Relaxed structures from a DFT study of the aqueous cleavage of the Ga-P bond of Ga(OH)2(H2O)-PH2 (a cluster model of GaP) by acid hydrolysis with H3O⁺; 4 further explicit waters, hydrolysis

They can include metastable forms and fragments. Learned potentials proposed many of the starting structures.

An intermediate (1 Ga, 17 H, 8 O and 1 P atoms, charge +1, singlet), relaxed in B3LYP-D4 in a continuum of water:
27
pbc="F F F"
O -0.181 -1.32 -0.238
Ga 0.169 -0.418 1.463
O 0.833 -1.453 2.836
O 2.059 0.126 0.816
P -2.195 -1.258 2.192
O -0.594 2.174 -1.055
O -2.062 -0.068 -1.547
O -0.282 1.386 1.466
O 1.762 -1.364 -2.012
O 1.927 1.338 -1.548
H -0.942 -0.903 -0.762
H 1.791 -1.35 2.937
H 2.664 -0.626 0.705
H 2.079 0.627 -0.051
H -2.355 -2.656 2.269
H -2.647 -0.881 3.471
H -1.636 0.824 -1.509
H -0.518 1.977 -0.075
H 1.035 1.769 -1.491
H -2.106 -0.297 -2.488
H -3.32 -0.916 1.415
H -1.084 1.574 1.975
H -0.89 3.094 -1.13
H 1.903 -0.392 -2.069
H 0.59 -1.382 -0.888
H 2.559 2.029 -1.796
H 1.439 -1.633 -2.886
